Computed values

LDA run on CuCo3Ni2S8 (R3m), neutral point defect Cu_{Ni} (6-fold site), supercell of 28 atoms finished: average DOS within approximately ±0.4 eV of the Fermi level = 0.579 states/eV per atom
r²SCAN run on CaRhGa3 (I4mm), neutral point defect v_{Ga} (8-fold site), supercell of 25 atoms finished: average DOS within approximately ±0.4 eV of the Fermi level = 0.488 states/eV per atom
GGA-PBEsol run on Ca2NiAgC (P4/mmm), neutral point defect C_{Ni}, supercell of 30 atoms finished: average DOS within approximately ±0.4 eV of the Fermi level = 0.432 states/eV per atom
LDA run on Nb4AlC3 MAX phase, point defect Si_{C} (site 1 of 2), with 16.7% silicon finished: average DOS within approximately ±0.4 eV of the Fermi level = 0.472 states/eV per atom
SG4 run on ScPtAu (I4mm), neutral point defect v_{Au}, supercell of 27 atoms finished: average DOS within approximately ±0.4 eV of the Fermi level = 0.502 states/eV per atom
mBEEF run on NiZnAs (F-43m), neutral point defect Ni_{As}, supercell of 24 atoms finished: average DOS within approximately ±0.4 eV of the Fermi level = 0.500 states/eV per atom
r²SCAN-L run on NbMoN (P3m1) finished: average DOS within approximately ±0.4 eV of the Fermi level = 0.647 states/eV per atom
r²SCAN run on pyrite-type PdSe2, point defect Li_{Pd}, 1/8 substitution finished: average DOS within approximately ±0.4 eV of the Fermi level = 0.526 states/eV per atom
GGA-PBEsol run on ZrIrIn5 (P4/mmm), neutral point defect v_{Ir}, supercell of 28 atoms finished: average DOS within approximately ±0.4 eV of the Fermi level = 0.456 states/eV per atom
MS0 run on LaZnIn (P63mc), point defect Cd_{Zn}, 1/8 substitution finished: average DOS within approximately ±0.4 eV of the Fermi level = 0.290 states/eV per atom
HSE run on WMo2Cr (P4mm), point defect Re_{W}, 1/8 substitution finished: average DOS within approximately ±0.4 eV of the Fermi level = 0.405 states/eV per atom
HSE run on La3Y5S8 (R-3m), neutral point defect v_{Y} (site 2 of 3), supercell of 32 atoms finished: average DOS within approximately ±0.4 eV of the Fermi level = 0.349 states/eV per atom